DFT results

Within r2SCAN, TaCu₃Po₄ [Fmm2] is found to have a lattice thermal conductivity in its best direction at 300 K by the Boltzmann equation in r2SCAN of 1.56 W/(m K).
Within DD-r²SCANH with spin-orbit coupling, CdGa₂SnN₄ (cadmium gallium tin nitride) [Pmn2₁] is found to have a calculated band gap of 1.78 eV.
Lu₂Cu₃FeO₆ (lutetium copper iron oxide) [C2/m] was studied in r²SCAN+U, where its magnetic moment equals 0.00 μB/atom.
A (101) slab of Ti₄N₃ (titanium nitride) [C2/m] was studied in r2SCAN, where its surface energy equals 1.82 J/m2.
Within Boltzmann equation in PET-MAD, on a structure that the potential relaxed and DFT didn't, triberyllium dinitride [P6₃/mmc] (temperature: 300, grain: 20) is found to have a mean lattice thermal conductivity in grains of 20 nm at 300 K by the Boltzmann equation in a learned potential of 9.99 W/(m K).
Within HSE06, Sr3Fe2O5Cl2 [I4/mmm] (carriers: holes) (remark: without spin-orbit coupling) is found to have a hole mass in HSE06, in the lightest direction of 0.67 mₑ, an assured density-of-states mass of the holes in HSE06 of 2.71 mₑ, a complexity factor of the holes in HSE06 of 8.6, an assured complexity factor of the holes in HSE06 of 4.5 and a least vertical distance from the holes' band to the next, near its edge, in HSE06 of 0.00 eV.
Zn₂P₂S [I4̄m2] was studied in r²SCANh, where its formation energy equals -0.54 eV/atom.
Sr₂Ru₂O₇ (strontium ruthenium oxide) [Cmc2₁] was studied in r2SCAN, where its magnetic moment equals 0.00 μB/atom.